Computed values

Crystal	Symmetry	System	Method	Average Poisson strain [%]
ScGaN2	R-3m	+2% uniaxial strain along [0001]	DFT-r2SCAN	-0.328
Ga3AlAsSb3	P3m1	uniaxially strained by -2% along [11-20]	DFT-r2SCAN	0.437
CaCuO2	P4/mmm	-0.75% uniaxial strain along [110]	DFT-r2SCAN	0.161
AgAlSe2	P3m1	+1% uniaxial strain along [1-100]	DFT-HSE06	-0.267
W2TiSi2C5	R3m	+3% uniaxial strain along [0001]	DFT-r2SCAN	-0.686
tetragonal YC2	-	uniaxially strained by +1% along [110]	DFT-r2SCAN	-0.127
Al6P5As	P-4m2	uniaxially strained by +1.6% along [001]	DFT-r2SCAN	-0.509
Sr4Sc4In3Ga	I4mm	-1% uniaxial strain along [110]	DFT-PBEsol	0.295